Q: What does r2SCAN meta-GGA give for PdNdSb2 [P4/nmm]?
A: The density of states at the Fermi energy is 0.61 per eV per atom.

Task: estimate the r²SCAN+rVV10 result for PtP2Br8 [C2/m].
Answer: density of states effective mass for electrons 0.73 m_e, conduction band effective density of states Nc at 300 K 1.6e+19 cm⁻³, energy separation between the two lowest conduction bands 1.13 eV, effective mass of holes 6.4 m_e, hole DOS effective mass 7.8 m_e and valence-band effective DOS at 300 K 5.5e+20 cm⁻³

Q: What does r2SCAN meta-GGA give for Al2ZnMo [I4/mmm]?
A: The Mo 4d orbital occupancy per atom is 5.8, the DOS-weighted average of E − EF over occupied Mo 4d states is -2.19 eV, the Zn 3d orbital occupancy per atom is 9.9, the DOS-weighted average of E − EF over occupied Zn 3d states is -7.64 eV, the Al 3p orbital occupancy per atom is 2.4 and the DOS-weighted average of E − EF over occupied Al 3p states is -3.95 eV.

Q: What does r²SCAN shifted to the HSE06 gap give for SrCd3C4O12 [R32]?
A: The long-wavelength refractive index is 1.69, the high-frequency dielectric constant ε∞ is 2.85, the n(589 nm) is 1.71, the static electronic birefringence is 0.171, the Δn at 589 nm is 0.181 and the Abbe number is 56.

Q: What does r²SCAN+rVV10 give for C3H10N9NaO5 [Pc]?
A: The H 1s orbital occupancy per atom is 0.4 and the H 1s-band center vs. VBM (occupied states) is -6.74 eV.

Task: estimate the r²SCAN+U+rVV10 result for VNiCsBr6 [C2].
Answer: ⟨V_Bader⟩(Cs) 39.3 Å^3, ⟨V_Bader⟩(Ni) 11.1 Å^3, ⟨V_Bader⟩(V) 10.3 Å^3 and ⟨V_Bader⟩(Br) 35.5 Å^3

Q: What does r2SCAN meta-GGA give for Ag3S2 [Fdd2]?
A: The formation energy is -0.05 eV atom⁻¹.

Q: What does r²SCAN+rVV10 shifted to the HSE06 gap give for PdN2O6 [P21/c]?
A: The absorption threshold for vertical transitions at α = 1 μm⁻¹ is 3.71 eV, the computed onset–gap separation (E_onset − E_gap) is 0.17 eV, the absorption threshold for vertical transitions at α = 10 μm⁻¹ is 3.81 eV, the direct optical absorption coefficient α at λ = 589 nm is 0.00 per μm and the ideal solar cell efficiency for a 0.5 μm thick absorber with direct absorption only is 0.7 %.

Task: estimate the r²SCAN shifted to the HSE06 gap result for TcRaO3 [P63/mmc].
Answer: ordinary refractive index at 589 nm 2.52 and index of refraction along c at a wavelength of 589 nm 2.84

Task: estimate the r2SCAN meta-GGA result for Re6Ba4O19 [I23].
Answer: density of states at the Fermi energy 0.34 per eV per atom

Q: What does r²SCAN+U give for TiPO4 [Pnma]?
A: The magnetisation μ0M is 0.16 T.

Q: What does r2SCAN meta-GGA give for NiMnCaAs2 [I-4m2]?
A: The 3d-projected local density of states at the Fermi level per eV per calcium atom is 0.22, the 3d-projected local density of states at the Fermi level per eV per manganese atom is 0.48, the 3d-projected local density of states at the Fermi level per eV per nickel atom is 0.92, the 4s-projected local density of states at the Fermi level per eV per arsenic atom is 0.030 and the 4p-projected local density of states at the Fermi level per eV per arsenic atom is 0.41.